Simulation summary

According to harmonic transition-state theory on optB88-vdW//rev-vdW-DF2, the reaction Ru(dmpd)2* → Ru(dmpd)* + dmpd* on Ru(10-15) precovered with 5.9 NH per nm² (1.69 nm² cell, dmpd: 2,4-dimethylpentadienyl) (remark: the same calculation in rev-vdW-DF2 missed its lab check on clean surfaces' barriers; the layer rearranges into a higher form than its reference, and a lower one may exist; the search may have missed a lower arrangement of the layer; may be too fast, as any rise to the separated fragments isn't counted; DFT didn't follow the whole path) has a log10 of the forward rate constant in s⁻¹ at 200 °C of 12.4, a log10 of the forward rate constant in s⁻¹ at 300 °C of 12.7, a log10 of the forward rate constant in s⁻¹ at 400 °C of 12.9 and a log10(reaction probability per collision from the gas) at 300 °C, site blocking by the layer ignored of 0.0. According to harmonic transition-state theory on rev-vdW-DF2, the reaction Rh(acac)(cod)* + O* → Rh(CH3C(O)CHC(CH2)O)(cod)* + OH* on Rh(100) (acac: acetylacetonate, cod: 1,5-cyclooctadiene) (remark: this method missed its lab check on barriers) has a 200 °C forward rate constant per site at unit coverages, log10(k/s⁻¹) of 3.5, a 300 °C forward rate constant per site at unit coverages, log10(k/s⁻¹) of 5.1 and a 400 °C forward rate constant per site at unit coverages, log10(k/s⁻¹) of 6.2. According to harmonic transition-state theory on rev-vdW-DF2, the dissociation of adsorbed MoOCl3 into adsorbed MoOCl2 and Cl on Cl-precovered Mo(110) (8.0 Cl atoms per nm²) (cell cross-section 1.12 nm^2) (remark: this method missed its lab check on clean surfaces' barriers; the layer rearranges into a higher form than its reference, and a lower one may exist; the barrier may be too high, as the path starts above the reactants' lowest state; may be too fast, as any rise to the separated fragments isn't counted) has a log10 of the forward rate constant in s⁻¹ at 200 °C of 3.5, a log10 of the forward rate constant in s⁻¹ at 300 °C of 5.2 and a log10 of the forward rate constant in s⁻¹ at 400 °C of 6.4. According to harmonic transition-state theory on optB88-vdW//rev-vdW-DF2, the reaction IrCp(CO)2* → Ir(CO)2* + (Cp)* on Ir(111) precovered with 5.6 NH per nm² (cell cross-section 1.61 nm^2) (remark: the same calculation in rev-vdW-DF2 missed its lab check on clean surfaces' barriers; the layer rearranges into a lower form than its reference; the layer has a lower arrangement that the search missed; the barrier may be too high, as the path starts above the reactants' lowest state; counts from the reactant's rearranged layer; the top may be too high, as its layer is in a higher form than the reactant's; the search may have missed a lower arrangement of the layer; no saddle was found on the path; may be too fast, as any rise to the separated fragments isn't counted) has a log10 of the forward rate constant in s⁻¹ at 200 °C of -11.7, a log10 of the forward rate constant in s⁻¹ at 300 °C of -7.0 and a log10 of the forward rate constant in s⁻¹ at 400 °C of -3.6.